DFT results

Task: estimate the PBEsol on HSE06 geometries result for a defect pair of lutetium on the hafnium site and titanium on the hafnium site (Lu_Hf–Ti_Hf) in monoclinic HfO2 (P2_1/c) (charge +2, spin 3/2, about C1 symmetry, nucleus: Ti with 7 O at 1.83 to 2.21 Å, part of the defect, 2.12 Å from the atom with the most spin) (remark: transition-metal guests' couplings missed their lab check; much of the isotropic part may be the PAW potential's error; the orbital term is left out, and may be large).
Answer: A_iso(⁴⁷Ti) 1.64 MHz

Q: What does r2SCAN on HSE06 geometries give for scandium on the titanium site (Sc_Ti) in anatase (TiO2) (charge 0, spin 1/2, about C2v symmetry, nucleus: Ti with 6 O at 1.83 to 2.09 Å, 2.09 Å from the atom with the most spin, mean of 2 alike) (remark: a lower, rearranged state exists; in a test radical the isotropic part was over 25% off the all-electron value)?
A: The A_iso(⁴⁷Ti) is 4.34 MHz and the A_dip(⁴⁷Ti) (A∥ = A_iso + 2A_dip) is -0.21 MHz.

Task: estimate the r2SCAN on HSE06 geometries result for Os on Ti's site in tetragonal SrTiO3 (I4/mcm) (charge -1, spin 1/2, about C4h symmetry, nucleus: Ti with 6 O at 1.90 to 1.99 Å, 3.89 Å from the atom with the most spin, mean of 4 alike) (remark: hardly checked against measurements for such a metal; some of the distortion may be the host's own; in a test radical the isotropic part was over 25% off the all-electron value).
Answer: A_iso(⁴⁷Ti) 0.90 MHz and A_dip(⁴⁷Ti) (A∥ = A_iso + 2A_dip) 0.45 MHz

Q: What does DD-PBE0 on HSE06 geometries give for a defect pair of calcium on the zirconium site and titanium on the zirconium site (Ca_Zr–Ti_Zr) in m-ZrO2 (charge -1, spin 1/2, about C1 symmetry, nucleus: Ti with 6 O at 1.84 to 2.15 Å, part of the defect, 2.83 Å from the atom with the most spin) (remark: transition-metal guests' couplings missed their lab check; this charge is never the stable one)?
A: The A_iso(⁴⁷Ti) is 2.02 MHz and the A_dip(⁴⁷Ti) (A∥ = A_iso + 2A_dip) is -0.13 MHz.